Computed values

YSeO4F (C2/m)
functional: DFT (r2SCAN)
mean atoms-in-molecules (AIM) charge on Y: 2.39 e
mean atoms-in-molecules (AIM) charge on Se: 3.06 e
mean atoms-in-molecules (AIM) charge on O: -1.16 e
mean atoms-in-molecules (AIM) charge on F: -0.79 e

Co4Si5 (P21/m)
functional: DFT (r2SCAN)
mean atoms-in-molecules (AIM) charge on Co: -0.64 e
mean atoms-in-molecules (AIM) charge on Si: 0.51 e

CeAg8Se6 (cerium silver selenide) (R-3)
functional: DFT (r2SCAN)
mean atoms-in-molecules (AIM) charge on Ag: 0.26 e
mean atoms-in-molecules (AIM) charge on Ce: 1.81 e
mean atoms-in-molecules (AIM) charge on Se: -0.64 e

intermetallic BaCa3Ni (Pmn21)
functional: r2SCAN+rVV10
mean atoms-in-molecules (AIM) charge on Ba: 0.69 e
mean atoms-in-molecules (AIM) charge on Ca: 0.72 e
mean atoms-in-molecules (AIM) charge on Ni: -2.84 e

intermetallic Ag2AlSn (P4/mmm)
functional: DFT (r2SCAN)
mean atoms-in-molecules (AIM) charge on Ag: -0.55 e
mean atoms-in-molecules (AIM) charge on Al: 1.05 e
mean atoms-in-molecules (AIM) charge on Sn: 0.04 e

intermetallic HfNbMo14 (Cmmm)
functional: DFT (r2SCAN)
mean atoms-in-molecules (AIM) charge on Hf: 1.16 e
mean atoms-in-molecules (AIM) charge on Nb: 0.63 e
mean atoms-in-molecules (AIM) charge on Mo: -0.13 e

CsMnZr6I14 (cesium manganese zirconium iodide) (Cmce)
functional: r2SCAN+rVV10
mean atoms-in-molecules (AIM) charge on Cs: 0.84 e
mean atoms-in-molecules (AIM) charge on Mn: -2.12 e
mean atoms-in-molecules (AIM) charge on Zr: 1.62 e
mean atoms-in-molecules (AIM) charge on I: -0.60 e

intermetallic Y2PdAu (P4/mmm)
functional: DFT (r2SCAN)
mean atoms-in-molecules (AIM) charge on Y: 1.69 e
mean atoms-in-molecules (AIM) charge on Pd: -1.61 e
mean atoms-in-molecules (AIM) charge on Au: -1.78 e

intermetallic CaZrIr4 (F-43m)
functional: DFT (r2SCAN)
mean atoms-in-molecules (AIM) charge on Ca: 1.34 e
mean atoms-in-molecules (AIM) charge on Zr: 1.78 e
mean atoms-in-molecules (AIM) charge on Ir: -0.78 e

TiVGeN (P-3m1)
functional: DFT (r2SCAN)
mean atoms-in-molecules (AIM) charge on Ti: 1.49 e
mean atoms-in-molecules (AIM) charge on V: 1.29 e
mean atoms-in-molecules (AIM) charge on Ge: -0.96 e
mean atoms-in-molecules (AIM) charge on N: -1.82 e

Sc2HfZnN (scandium hafnium zinc nitride) (P4/mmm)
functional: DFT (r2SCAN)
mean atoms-in-molecules (AIM) charge on Sc: 1.46 e
mean atoms-in-molecules (AIM) charge on Hf: 1.17 e
mean atoms-in-molecules (AIM) charge on Zn: -2.00 e
mean atoms-in-molecules (AIM) charge on N: -2.10 e

C12H26Cl4N2O2Pt (P-1)
functional: r2SCAN+rVV10
mean atoms-in-molecules (AIM) charge on N: -1.24 e
mean atoms-in-molecules (AIM) charge on H: 0.07 e
mean atoms-in-molecules (AIM) charge on Pt: 1.22 e
mean atoms-in-molecules (AIM) charge on C: 0.29 e
mean atoms-in-molecules (AIM) charge on O: -1.14 e
mean atoms-in-molecules (AIM) charge on Cl: -0.45 e

Cr4BaSb2O12 (I4/m)
functional: r2SCAN+U
mean atoms-in-molecules (AIM) charge on Ba: 1.70 e
mean atoms-in-molecules (AIM) charge on Cr: 1.89 e
mean atoms-in-molecules (AIM) charge on Sb: 3.04 e
mean atoms-in-molecules (AIM) charge on O: -1.28 e

Cs3Ag3Ta2S8 (C2)
functional: r2SCAN+rVV10
mean atoms-in-molecules (AIM) charge on Cs: 0.84 e
mean atoms-in-molecules (AIM) charge on Ag: 0.34 e
mean atoms-in-molecules (AIM) charge on Ta: 2.00 e
mean atoms-in-molecules (AIM) charge on S: -0.94 e

SrCuGe2 (strontium copper germanide) (Cmcm)
functional: DFT (r2SCAN)
mean atoms-in-molecules (AIM) charge on Sr: 1.38 e
mean atoms-in-molecules (AIM) charge on Cu: -0.27 e
mean atoms-in-molecules (AIM) charge on Ge: -0.55 e

AgSeS (P2/m)
functional: DFT (r2SCAN)
mean atoms-in-molecules (AIM) charge on Ag: 0.46 e
mean atoms-in-molecules (AIM) charge on Se: -0.18 e
mean atoms-in-molecules (AIM) charge on S: -0.28 e

intermetallic InSn2Bi (R3m)
functional: r2SCAN+rVV10
mean atoms-in-molecules (AIM) charge on In: 0.13 e
mean atoms-in-molecules (AIM) charge on Sn: -0.03 e
mean atoms-in-molecules (AIM) charge on Bi: -0.07 e

K4Ac3PuTe8 (potassium actinium plutonium telluride) (R-3m)
functional: r2SCAN+rVV10
mean atoms-in-molecules (AIM) charge on K: 0.80 e
mean atoms-in-molecules (AIM) charge on Ac: 1.92 e
mean atoms-in-molecules (AIM) charge on Pu: 1.66 e
mean atoms-in-molecules (AIM) charge on Te: -1.33 e

C11H16O5 (P-1)
functional: r2SCAN+rVV10
mean atoms-in-molecules (AIM) charge on C: 0.45 e
mean atoms-in-molecules (AIM) charge on H: 0.05 e
mean atoms-in-molecules (AIM) charge on O: -1.16 e

Sc4GeCl6 (Pbam)
functional: r2SCAN+rVV10
mean atoms-in-molecules (AIM) charge on Sc: 1.69 e
mean atoms-in-molecules (AIM) charge on Ge: -2.07 e
mean atoms-in-molecules (AIM) charge on Cl: -0.78 e

intermetallic RhIn5 (I4/mcm)
functional: DFT (r2SCAN)
mean atoms-in-molecules (AIM) charge on Rh: -0.91 e
mean atoms-in-molecules (AIM) charge on In: 0.18 e

Mg4HfNb3N8 (magnesium hafnium niobium nitride) (R-3m)
functional: DFT (r2SCAN)
mean atoms-in-molecules (AIM) charge on Mg: 1.73 e
mean atoms-in-molecules (AIM) charge on Hf: 2.29 e
mean atoms-in-molecules (AIM) charge on Nb: 2.14 e
mean atoms-in-molecules (AIM) charge on N: -1.95 e

NaCaTlPb (F-43m)
functional: DFT (r2SCAN)
mean atoms-in-molecules (AIM) charge on Na: 0.79 e
mean atoms-in-molecules (AIM) charge on Ca: 1.32 e
mean atoms-in-molecules (AIM) charge on Tl: -0.70 e
mean atoms-in-molecules (AIM) charge on Pb: -1.41 e

Cs3K3CdCl8 (cesium potassium cadmium chloride) (R-3m)
functional: r2SCAN+rVV10
mean atoms-in-molecules (AIM) charge on Cs: 0.86 e
mean atoms-in-molecules (AIM) charge on K: 0.86 e
mean atoms-in-molecules (AIM) charge on Cd: 1.23 e
mean atoms-in-molecules (AIM) charge on Cl: -0.80 e